DFT-r2SCAN predicts that CoGe2 (Cmce) (+3% biaxial strain in the (100) plane) has a longest distance from Co to its first shell of neighbours of 2.507 Å and a strain normal to the (100) plane of -2.129 %.
DFT-PBEsol predicts that NiCuAs2 (P-3m1) has a density of states within about 0.2 eV of the Fermi level of 0.369 states/eV per atom, a mean Fermi velocity of 6.816 10⁵ m/s, a shear modulus (Hill average) of 39.78 GPa, a Young's modulus (Hill average) of 108.2 GPa, an elastic constant C11 of 183.3 GPa and an elastic constant C12 of 126.1 GPa.
DFT-PBEsol predicts that Hf2MnPd (Fm-3m) has a lowest optical phonon at the zone centre (negative if imaginary) of 151.0 cm⁻¹.
In the lab, unstrained TeO2 (P41212) shows an optical gap of 3.5 eV. HISS predicts that γ-tellurium dioxide (under +3% shear between [010] and [001]) has a computed band gap of 4.85 eV.
DFT-HSE06 gives Cu6GaGe (P-6m2) (constrained to the Cu6SnGe lattice) a density of states within about 0.2 eV of the Fermi level of 0.268 states/eV per atom.
HSE06+D3(BJ) gives ScSb3Se4S2 (Pm) an electron effective mass of 0.30 m_e.
PBEsol+D3 predicts that Ba2AuP (Fm-3m) (+1.5% biaxial strain in the (111) plane) has an energy relative to the unstrained cell of 3.249 meV/atom and a mean in-plane stress, positive in tension of 1.191 GPa.
When In0.5Al0.5N (alloy, wurtzite, P63mc) is measured, the optical gap is 2.56 eV (film, sputtered on sapphire, degenerate n-type 10^20-10^21 cm-3, Burstein-Moss shifted). MGGAC gives ordered In0.5Al0.5N (R3m) (under biaxial strain of +1.6% in the (10-10) plane) a computed band gap of 1.25 eV.
LDA (VWN) predicts that BaSn2Te3 (P-3m1) has a computed band gap of 0.72 eV.
DFT-PBEsol gives MoPt2S6 (C2/m) (remark: doubtful: it includes the strain energy of another functional's geometry) a formation energy of -0.42 eV/atom.
PET-OMat-S (machine-learned potential) predicts that Mg3La (Pm-3m) (remark: without LO-TO splitting) has a highest zone-center phonon of 190 cm-1.
DFT-PBEsol gives CsBaIrH6 (F-43m) (remark: doubtful) a hole mass (harmonic mean over directions) of 7.415 m_e.
rSCAN predicts that In5AlP5As (P3m1) (remark: doubtful: it includes the strain energy of another functional's geometry) has a formation energy of -0.43 eV/atom.
HISS+SOC predicts that V6CN2 (P-31m) (on the lattice of Ta6CN2) has a computed band gap of 0.00 eV.
SevenNet-l3i5 (machine-learned potential) gives CsK2Au3Bi2 (R-3m) (remark: without LO-TO splitting) a highest zone-center phonon of 160 cm-1.
r²SCAN+rVV10 predicts that Sc3AgAl2 (P4/mmm) (remark: doubtful) has a density of states within about 0.2 eV of the Fermi level of 0.588 states/eV per atom.